We ran ωB97M-V//ωB97X-D3(BJ) on the reactant complex of the gas-phase ligand exchange Nb(CH3)3Cl2 + SiH2Cl2 → Nb(CH3)2Cl3 + SiH2ClCH3 (singlet) (remark: not checked against measurements) and found that its enthalpy at 298 K relative to the separated reactants is -13.2 kJ/mol.

When interstitial N at the coincidence interface of tetragonal MoSi2(110) with two sheets of graphene (1 solute per 0.71 nm², 4:13 surface-cell coincidence, twist 13.9°, graphene strain 2.1% and 1.8%) is calculated with rev-vdW-DF2 (remark: the same calculation in r2SCAN missed its lab check; an idealized interface, with no sites tried inside the graphene), the Rice-Wang change in the work of separation per solute atom (negative if embrittling) (solute on the MoSi2 fracture surface) is -0.17 eV.